Calculated properties

Within optB88-vdW//rev-vdW-DF2, the C(CC)CHCHC(CO)CHCH ring adsorbed on Ru(10-11) (remark: the same calculation in rev-vdW-DF2 missed its lab check) is found to have an E_form (ref. CH4(g), H2O(g), H2(g)) of 8.05 eV.
Within HSE06, Fe at the Si position in β-Si3N4 [P63/m, no. 176] (charge +1, spin 5/2, about Cs symmetry, nucleus: Si with 4 N at 1.72 to 1.74 Å, 3.03 Å from the atom with the most spin, mean of 4 alike) (remark: a state with opposed spins is lower; not HSE06's ground state; the isotropic part lacks core polarization) is found to have a ²⁹Si A-tensor principal component of least magnitude of -2.27 MHz, a ²⁹Si principal hyperfine coupling constant (intermediate in magnitude) of -2.54 MHz and a largest-magnitude principal value of the ²⁹Si hyperfine tensor of -4.22 MHz.
Within ωB97M-V/SMD//B3LYP-D4 with no outer waters, the aqueous conversion of [In(NO3)2(H2O)4]⁺ (octahedral, singlet, ligand bound by 2 O) to [In(NO3)2(H2O)3]⁺ (pentagonal bipyramidal, singlet, ligand bound by 4 O) (balanced by liquid water; ligand, in any protonation state: nitrate) (remark: not checked against measurements) is found to have a standard ΔG at 25 °C of -7.1 kJ mol⁻¹.
Within rev-vdW-DF2//r2SCAN+rVV10, the etch step HF(g) → F (on 3 Co) + H (on 3 Co) (HF breaking its H-F bond) on clean (0001) surface of cobalt (0.84 nm^2 surface supercell) (remark: not checked against measurements) is found to have an intrinsic activation energy (relative to the adsorbed reactant) of 0.47 eV, an ETS relative to the separated reactants of 0.32 eV, an energy barrier for the back reaction of 1.19 eV and a maximum energy climb along the reaction path, from any state to a later one of 0.47 eV.
the gas-phase reaction SiH3(dmae) → SiH3 + dmae (dmae: 2-dimethylaminoethoxo) was studied in CCSD(T)//PBE0-D3(BJ) (remark: not checked against measurements), where its BDE at 298 K equals 469.9 kJ mol⁻¹.
Within r2SCAN, the complex formed by Al at the Si position and the H interstitial in low quartz (SiO2) (charge 0, C1 symmetry, atom: the defect's H, with 1 O as neighbours) is found to have a highest single-atom vibrational wavenumber with all other atoms frozen of 3416 1/cm, a single-atom vibrational frequency along the axis of intermediate stiffness with all other atoms frozen of 1133 1/cm and a ν̃_E (softest axis, all other atoms fixed) of 505 1/cm.
Within ωB97X-D3(BJ), gaseous OsF3⁻ (quintet, anion of: osmium trifluoride) is found to have a Hirshfeld charge on Os of 0.08 e, a lowest F Hirshfeld atomic charge of -0.40 e, a most positive fluorine Hirshfeld atomic charge of -0.34 e, a Hirshfeld Nα − Nβ for the Os atom of 3.45, a lowest spin population on an individual fluorine atom from Hirshfeld analysis of 0.16 and a maximum Hirshfeld net spin (α − β) at any one fluorine centre of 0.24.
Within LDA, ZrO2 in the tetragonal P42/nmc structure with Al replacing 6.25% of the cations, charge-balanced by vacancies on 1.56% of the O sites (epitaxially strained to the (001) plane of the polar phase at +1% biaxial strain, in its own lowest-energy orientation, single Zr30Al2O63 SQS) (remark: not checked against measurements; the tetragonal cell is distorted, and is tetragonal only on average) is found to have a smallest pseudocubic lattice constant of 4.996 Å, an intermediate pseudocubic lattice parameter of 5.050 Å and a long-axis lattice parameter of the pseudocubic cell of 5.242 Å.
Within r2SCAN+rVV10, a shorted capacitor of polar (Pca21) HfO2 (001) between Mo(110) electrodes (6 cation planes thick, bcc Mo strained to fit the film, abrupt single-domain model, polarization counted from cubic fluorite) (remark: not checked against measurements; the film is so thin that its interfaces distort its middle) is found to have an E⊥ in the film (normal to the film plane, negative if opposing P) of 1.6 MV/cm.
Within PBE0-D3(BJ)//ωB97X-D3(BJ), ion-pair production in the gas phase (e + Mo(C2H4)(CO)2 → CO⁺ + Mo(C2H4)(CO)⁻ + e) (remark: not checked against measurements; a ground state's spin is unsure) is found to have a 0 K thermochemical limit for the reaction of 15.41 eV.
the gas-phase ligand exchange Cu(iPr-amd) + AlCl3 → CuCl + Al(iPr-amd)Cl2 (iPr-amd: N,N'-diisopropylacetamidinate) was studied in r2SCAN-D4//ωB97X-D3(BJ) (remark: not checked against measurements), where its ΔrH(298 K) equals -137.2 kJ mol⁻¹.
Within HSE06, the complex formed by the O interstitial and the O interstitial in 4H-SiC [P63mc, no. 186] (4H polytype, charge -1, spin 1/2, about C1 symmetry, nucleus: C with 4 Si at 1.86 to 1.90 Å, 2.92 Å from the atom with the most spin) (remark: this charge is never the stable one) is found to have an isotropic ¹³C hyperfine coupling constant of 9.81 MHz, a ¹³C anisotropic hyperfine parameter b (A∥ = a + 2b) of 3.34 MHz, an atomic spin population (Voronoi partitioning) of 0.029 electrons, a s-projected spin magnetization within the atom's PAW sphere of 0.002 electrons and a l = 1 component of the spin population in the atom's PAW sphere of 0.016 electrons.